First-principles data

r²SCAN+U predicts that Cr1 F6 Rb1 [#148] has a mean Bader charge (Rb) of 0.95 e, a mean Bader charge (Cr) of 2.49 e and a mean Bader charge (F) of -0.57 e.
r²SCAN+rVV10 gives Cl8 K2 Po1 [#12] a formation energy of -1.30 eV/atom.
r²SCAN predicts that WFe6Al5 [Cmmm] has an elastic constant (C11) of 276 GPa, an elastic constant (C12) of 7.3 GPa, an elastic constant (C13) of 49.7 GPa, an elastic constant (C22) of 273 GPa, an elastic constant (C23) of 99.7 GPa and an elastic constant (C33) of 245 GPa.
r²SCAN gives Au6 Ge1 Mg5 [#65] an interband ε2 (0.5 eV) of 137, an interband ε2 (0.75 eV) of 89, an interband ε2 (1 eV) of 63, an interband ε2 (1.25 eV) of 41, an interband ε2 (1.5 eV) of 31 and an interband ε2 (2 eV) of 18.
r²SCAN+rVV10 predicts that Br2 Cl4 K2 Np1 [#12] has a sizes of spin moments (with spin-orbit coupling, Np) of 2.72 μB and a net spin moment (with spin-orbit coupling) of 2.88 μB per formula unit.
r²SCAN+U predicts that Cr1 In1 O6 U1 [#163] has an effective density of valence states at 300 K of 4.7e+20 per cm³, a distance to the next valence band of its spin of 0.00 eV and a distance to the valence top of the other spin of 0.72 eV.
r²SCAN predicts that As4 Ca3 Ni4 [#71] has a states at the Fermi level per eV per atom of its element (Ca 3d) of 0.23, a states at the Fermi level per eV per atom of its element (Ni 3d) of 0.77, a states at the Fermi level per eV per atom of its element (As 4s) of 0.028 and a states at the Fermi level per eV per atom of its element (As 4p) of 0.39.
r²SCAN predicts that As1 Cd4 Cu7 [#58] has a states at the Fermi level per eV per atom of its element (Cu 3d) of 0.078, a states at the Fermi level per eV per atom of its element (Cd 4d) of 0.006, a states at the Fermi level per eV per atom of its element (As 4s) of 0.055 and a states at the Fermi level per eV per atom of its element (As 4p) of 0.25.